formula	space group	system	theory	remark	result
MnAl	Pm-3m, #221	Mn-site Ti, 1/16 substitution	r2SCAN	-	lattice parameter along the a axis 3.046 angstrom; average nearest-neighbor distance at the 8-coordinate dopant site 2.678 angstrom; lattice volume change on a per-atom basis 1.463 %
Cd2OS	Cm, #8	(0 1 0)-oriented surface, 9.7 Å slab	HSE06	-	ionization energy 6.34 eV
WPt5	Cmmm, #65	-	MS0	-	density of states within about 0.4 eV of the Fermi energy 0.877 states/eV per atom
Cr2FeGaN	P4/mmm, #123	neutral missing Fe atom, pure-element reservoirs, 30-atom supercell	HSE06	doubtful: it includes the strain energy of another functional's geometry	energy of formation 0.03 eV
Pd2GeO6	C2/m, #12	2D form, 1 monolayer	PBEsol	-	electron affinity 6.33 eV
Ba8Sr3CaN4Bi4	I4/mmm	-	GAM	-	ΔH_f -0.40 eV atom⁻¹
Ba2Y2TeSe3H2	Fmmm	-	SG4	-	calculated E_g 1.02 eV
MgHf2C	R-3m, #166	C-site B, 1/13 substitution	r2SCAN+SOC	doubtful: it includes the strain energy of another functional's geometry	substitution energy E_sub 1.04 eV
YScCu2Ga2	P-3m1	Ta substituting for Sc, 1 in 6	optPBE-vdW	doubtful: it includes the strain energy of another functional's geometry	substitution energy E_sub 1.51 eV
NbW4S5Se5	-	Bi substituting for Se (site 1 of 5) in a sheet, 1 in 10	r2SCAN+SOC	doubtful	workfunction 5.22 eV
PtTe	R-3m, #166	Pt-site Ca, with 12.5% calcium	r2SCAN+rVV10	-	density of states within about 0.4 eV of the Fermi energy 0.484 states/eV per atom
SnSTe	R3m	-	r2SCAN	-	density of states within about 0.4 eV of the Fermi energy 0.231 states/eV per atom